r2SCAN+rVV10 predicts that K3TeF in Pm-3m has a net magnetization of 0.00 Bohr magnetons per atom.
r2SCAN+U gives tetragonal KMo2F6 in #119 an enthalpy of formation of -2.62 eV/atom.
r2SCAN+rVV10 gives trigonal CoZrSe2I2 in #164 a largest site-resolved magnetic moment of 2.47 Bohr magnetons, a μ_0M_s of 0.00 T and an energy by which FM order is favored over the best competing order of -16.9 meV per magnetic atom.
GGA-PBE gives tetragonal CsMnO4 in #141 an enthalpy of formation of -1.59 eV/atom.
r2SCAN+U gives CdVF6 in R-3 (remark: the magnetic order is undecided) a net magnetization of 0.12 Bohr magnetons per atom.
r²SCAN gives cubic LuOs2 in #227 an enthalpy of formation of -0.35 eV/atom.
r²SCAN predicts that cubic SiF4 in #217 has a crystallographic density D_x of 2.24 g cm⁻³, an energy above the lowest-energy combination of other phases of -3342 meV per atom and a cohesive energy (E_coh) of 5.02 eV/atom. When SiF4 (I-43m) is measured, the density is 2.18 g/cm³.
HSE predicts that cubic Cs2PaTaO6 in #225 has a theoretical min. direct gap of 4.63 eV.